{"formula": "HF-induced splitting of YCl2(H2O)-OY(OH)2(H2O) (Y2O3 model cluster) at its Y–O bond with H3O⁺ as co-reactant under aqueous conditions", "case": "3 further explicit waters, etchant at 1 mol/L, its parts already together, a path on which the metal first binds the new group", "xc": "ωB97M-V/SMD//B3LYP-D4", "remark": "this method missed its lab check; the metal has fewer neighbors than in many solids, so may react far more easily than its film; the metal may hold too few waters; ωB97M-V's barriers on metals are below measured ones; forms with a further bridge, which can be much lower, were left out", "Gibbs energy barrier at 25 °C (largest rise from the reactants or any minimum reached first) [kJ/mol]": 61.0, "log10 of the Eyring rate per bond in s⁻¹ (25 °C, 1 mol/L of preassociated etchant)": 2.1}
{"formula": "Si–O bond cleavage in the silicon oxynitride cluster model Si(NHSiH3)(OSiH3)(OH)-OSiH3 by HF together with H3O⁺ in aqueous solution", "case": "3 further explicit waters, etchant at 1 mol/L, its parts already together, associative path", "xc": "ωB97M-V/C-PCM//B3LYP-D4", "remark": "this method missed its lab check", "Gibbs energy barrier at 25 °C (largest rise from the reactants or any minimum reached first) [kJ/mol]": 38.4, "log10 of the Eyring rate per bond in s⁻¹ (25 °C, 1 mol/L of preassociated etchant)": 6.1}
{"formula": "wet-etch reaction in which HF in water breaks the Si-Si bond of silicon modeled as a SiH(OH)2-SiH3 cluster", "case": "3 further explicit waters, etchant at 1 mol/L, an alternative to the lowest path found, associative path", "xc": "r²SCAN-D4/SMD//B3LYP-D4", "remark": "this method missed its lab check", "Gibbs energy barrier at 25 °C (largest rise from the reactants or any minimum reached first) [kJ/mol]": 70.0}
{"formula": "aqueous GeH3-SiH3 + HF2⁻ reaction (Ge–Si cleavage, SiGe cluster model)", "case": "3 further explicit waters, etchant at 1 mol/L, direct path with no adduct", "xc": "LC-ωPBE-D3(BJ)/SMD//B3LYP-D4", "remark": "this method missed its lab check; ωB97M-V's barriers for Ge and SiGe are far above those from measured etch rates", "Gibbs energy barrier at 25 °C (largest rise from the reactants or any minimum reached first) [kJ/mol]": 175.8, "log10 of the Eyring rate per bond in s⁻¹ (25 °C, 1 mol/L of etchant)": -18.0}